Simulation summary

[rev-vdW-DF2] vanadium on W's site beside an adatom of H in free-standing monolayer 2H-WSe2 (remark: the same atoms are lower as another defect; such values missed their lab check): transition level above valence band (0/-1) = 1.50 eV, transition level below conduction band (0/-1) = 0.10 eV, transition level relative to the vacuum level (0/-1) = -3.81 eV
[HSE06] zinc-blende AlAs, vanadium at the aluminum position (remark: less sure for a partly filled d or f shell; this method missed its lab check): transition level above valence band (0/-1) = 1.66 eV, transition level below conduction band (0/-1) = 0.43 eV
[HSE06] monoclinic ZrO2 (P21/c), C on O's site next to interstitial H, in its lowest form at each charge (remark: not checked against measurements): transition level above valence band (+3/+1) = 2.74 eV, pressure coefficient of the transition level's height above the valence band (+3/+1) = -22 meV/GPa, pressure coefficient of the transition level's depth below the conduction band (+3/+1) = 18 meV/GPa
[HSE06 + a hydrogenic model with r2SCAN's band mass] bixbyite In2O3 (Ia-3), ruthenium interstitial (Ru(i)) (remark: a lower state may be missing; less sure for a partly filled d or f shell; the host's gap may be too narrow; this method missed its lab check): transition level above valence band (+2/+1) = 2.51 eV, transition level below conduction band (+2/+1) = 0.10 eV, transition level above valence band (+1/0) = 2.58 eV, transition level below conduction band (+1/0) = 0.03 eV
[G₀W₀@r2SCAN + r2SCAN relaxation energies] BN (F-43m), interstitial Al (remark: a lower state may be missing; the guest may have taken a host atom's site; the host's gap may be too narrow; not converged with the cell's size; not checked against measurements): transition level above valence band (+1/0) = 4.08 eV
[G₀W₀@r2SCAN + r2SCAN relaxation energies] B4C (Cm), nitrogen at the carbon position (N(C)), at the 2a Wyckoff position with 4 B nearest neighbours, average distance 1.56 Å (remark: the host's gap may be too narrow; not converged with the cell's size; not checked against measurements): transition level above valence band (+1/-1) = 2.79 eV
[r2SCAN with HSE06 band edges] sinoite (Si2ON2), indium at the silicon position (In(Si)) (remark: an unsure finite-size correction; the host's gap may be too narrow; this method missed its lab check): transition level above valence band (-1/-3) = 5.76 eV, transition level below conduction band (-1/-3) = 0.86 eV
[HSE06] wurtzite GaN (P63mc), complex formed by cadmium at the gallium position and a nitrogen vacancy defect (Cd(Ga)–Vac(N)), overall spin moment 0 μB when the defect charge is +2, 1 μB when it is +1 (remark: one charge is never the lowest (negative U)): transition level above valence band (+2/+1) = 0.68 eV, transition level below conduction band (+2/+1) = 2.54 eV
[DD-RSH-CAM] ordered Ga0.125Al0.875N (Cm), magnesium at the aluminum position (Mg(Al)), chemically ordered alloy, 2a site, 4 N neighbors, mean bond length 1.90 Å (remark: this method missed its lab check): transition level above valence band (0/-1) = 1.23 eV, transition level below conduction band (0/-1) = 4.76 eV
[HSE06] Mo-site Ta paired with a neighbouring Se vacancy in free-standing ML 2H-MoSe2 (remark: such values missed their lab check): transition level above valence band (0/-1) = 0.59 eV, transition level below conduction band (0/-1) = 1.39 eV, transition level relative to the vacuum level (0/-1) = -5.13 eV
[HISS] InGaZnO4 (P2/m), zinc vacancy defect (Vac(Zn)), ordered-cation model, N↑ − N↓ equivalent to 1 μB at q = +1 and 0 μB at q = 0 (remark: one charge is never the lowest (negative U); this method missed its lab check): transition level above valence band (+1/0) = 1.83 eV, transition level below conduction band (+1/0) = 2.22 eV
[HSE06] Si-I, complex formed by a substitutional gold atom and a fluorine interstitial (Au(Si)–F(i)), overall spin moment 0 μB when the defect charge is +2, 1 μB when it is +1 (remark: it has rearranged away from the named sites): transition level above valence band (+2/+1) = 0.14 eV, transition level below conduction band (+2/+1) = 1.00 eV